Computed values

DFT-HSE06 run on LaY₅N₆ (#12) finished: calculated E_gap = 1.1 eV
QSGW run on TiCsO₆Br (#149) finished: calculated E_gap = 4.5 eV
DFT-HSE06 run on AlGaBaSe₄ (#125), +0.75% (001) biaxial strain finished: calculated E_gap = 2.9 eV
evGW0@r2SCAN run on CaKRbH₄ (#107) finished: calculated E_gap = 6.7 eV
DD-RSH-CAM run on CaSrF₄ (#123), superlattice with a 1 + 1 repeat finished: calculated E_gap = 13.2 eV
ωB97X run on zinc-blende ZnS (F-43m) finished: calculated E_gap = 8.0 eV [experiment: band gap 3.68 eV (zinc blende, direct, bulk)]
WC run on ZnNa₂KH₅ (#71) finished: calculated E_gap = 0.8 eV
HSEsol run on Ge5Si3 (R3m), +2.4% uniaxial strain along [11-20] finished: calculated E_gap = 0.7 eV
DFT-HSE06 run on Al₂CuAuO₄ (#187) finished: calculated E_gap = 2.2 eV
DFT (LDA) run on InCuAgMg (#216) finished: calculated E_gap = 0.0 eV
evGW@r2SCAN run on Ga₄CdP₄Se (#160), +1% axial strain in the [0001] direction finished: calculated E_gap = 2.3 eV
GW (G0W0 from HSE06) run on GaAl2As2Bi (Cm), on the lattice of GaAl2As2Sb finished: calculated E_gap = 1.4 eV